First-principles data

At the PBEsol level, NaRb3 (Fm-3m) (remark: doubtful) shows an energy of mixing from Rb and Na in the Im-3m structure of 26.05 meV/atom.